Calculated properties

| Crystal | Space group | System | Functional | Remark | Result |
|---|---|---|---|---|---|
| tetragonal TiAlN2 | No. 141 | S hopping between interstitial positions, at rest S takes a site of N and pushes that atom out, in the slowest direction, along [001] | PBEsol + harmonic transition-state theory on rescaled r2SCAN geometries and vibrations | not checked against measurements; the small cell strains the interstitial, raising its energy; the small cell strains the saddle, raising its energy; one saddle of the network is mostly a move of host atoms, with an assumed prefactor; a lower path may have been missed; most of the impurity would be trapped at vacancies, so a measured diffusivity would be lower | log10 of the diffusion coefficient in m²/s at 100 °C -53.5; log10 of the diffusion coefficient in m²/s at 400 °C -32.5; log10 of the diffusion coefficient in m²/s at 800 °C -22.9; activation energy for diffusion from the Arrhenius slope at 400 °C 3.46 eV; log10 D_0 (D_0 in m²/s, T = 400 °C) -6.7 |
| an extra N atom in amorphous Ti37Al27C36 | - | mean over cells, no tunneling | RPBE + harmonic transition-state theory on rescaled r2SCAN geometries and vibrations | not checked against measurements; the glass itself settled at a site, which makes this unsure; a cell of the glass isn't fully settled; the settled glass's own saddles weren't calculated, which makes the barrier unsure; a most stable site has a host atom moved to another place, and a lower one may have been missed; for H in metallic glasses such barriers are mostly above the measured ones; a learned potential made the glass; may be off by several orders of magnitude | log₁₀ D (D in m²/s) at 25 °C -34.3; log₁₀ D (D in m²/s) at 100 °C -28.7; log₁₀ D (D in m²/s) at 400 °C -18.8 |
| NbAl3 | I4/mmm | P migration by the interstitial mechanism, in the fastest direction, within the (001) plane | r2SCAN + harmonic transition-state theory | not checked against measurements; most of the impurity would be trapped at vacancies, so a measured diffusivity would be lower | log10 of the diffusion coefficient in m²/s at 100 °C -16.0; log10 of the diffusion coefficient in m²/s at 400 °C -11.8; log10 of the diffusion coefficient in m²/s at 800 °C -9.8; activation energy for diffusion from the Arrhenius slope at 400 °C 0.72 eV; log10 D_0 (D_0 in m²/s, T = 400 °C) -6.4 |
| orthorhombic rhodium silicide | No. 62 | S hopping between interstitial positions, on the way S takes a site of Si and pushes that atom out, in the fastest direction, along [010] | r2SCAN + harmonic transition-state theory | not checked against measurements; most of the impurity would be trapped at vacancies, so a measured diffusivity would be lower | log10 of the diffusion coefficient in m²/s at 100 °C -24.3; log10 of the diffusion coefficient in m²/s at 400 °C -16.1; log10 of the diffusion coefficient in m²/s at 800 °C -12.3; activation energy for diffusion from the Arrhenius slope at 400 °C 1.37 eV; log10 D_0 (D_0 in m²/s, T = 400 °C) -5.8 |
| orthorhombic zirconium disilicide | No. 63 | O hopping between interstitial positions, in the slowest direction, along [010] | RPBE + harmonic transition-state theory on rescaled r2SCAN geometries and vibrations | not checked against measurements; an unconverged hop may be higher; most of the impurity would be trapped at vacancies, so a measured diffusivity would be lower | log10 of the diffusion coefficient in m²/s at 100 °C -22.8; log10 of the diffusion coefficient in m²/s at 400 °C -15.5; log10 of the diffusion coefficient in m²/s at 800 °C -12.2; activation energy for diffusion from the Arrhenius slope at 400 °C 1.21 eV; log10 D_0 (D_0 in m²/s, T = 400 °C) -6.5 |
| hexagonal hafnium diboride | No. 191 | O hopping between interstitial positions, in the fastest direction, along [001] | PBEsol + harmonic transition-state theory on rescaled r2SCAN geometries and vibrations | not checked against measurements; most of the impurity would be trapped at vacancies, so a measured diffusivity would be lower | log10 of the diffusion coefficient in m²/s at 100 °C -19.1; log10 of the diffusion coefficient in m²/s at 400 °C -13.2; log10 of the diffusion coefficient in m²/s at 800 °C -10.4; activation energy for diffusion from the Arrhenius slope at 400 °C 0.98 eV; log10 D_0 (D_0 in m²/s, T = 400 °C) -5.8 |
| cubic ScAl | No. 221 | Ar hopping between interstitial positions | r2SCAN + harmonic transition-state theory | not checked against measurements; the whole cell distorts at a saddle, so it may depend much on the cell's size; most of the impurity would be trapped at vacancies, so a measured diffusivity would be lower | log10 of the diffusion coefficient in m²/s at 100 °C -15.8; log10 of the diffusion coefficient in m²/s at 400 °C -11.5; log10 of the diffusion coefficient in m²/s at 800 °C -9.4; activation energy for diffusion from the Arrhenius slope at 400 °C 0.72 eV; log10 D_0 (D_0 in m²/s, T = 400 °C) -6.0 |
| tetragonal titanium trialuminide | No. 139 | Ar hopping between interstitial positions, at rest Ar takes a site of Al and pushes that atom out, in the fastest direction, within the (001) plane | PBEsol + harmonic transition-state theory on rescaled r2SCAN geometries and vibrations | not checked against measurements; the lowest interstitial has a host atom off its site, which may take a high barrier to reach; in the undisturbed crystal it would dissolve less, bind to vacancies much more strongly and perhaps move faster; one saddle of the network is mostly a move of host atoms, with an assumed prefactor; most of the impurity would be trapped at vacancies, so a measured diffusivity would be lower; reaching this path from the most stable site may cost more | log10 of the diffusion coefficient in m²/s at 100 °C -21.6; log10 of the diffusion coefficient in m²/s at 400 °C -15.0; log10 of the diffusion coefficient in m²/s at 800 °C -12.0; activation energy for diffusion from the Arrhenius slope at 400 °C 1.09 eV; log10 D_0 (D_0 in m²/s, T = 400 °C) -6.9 |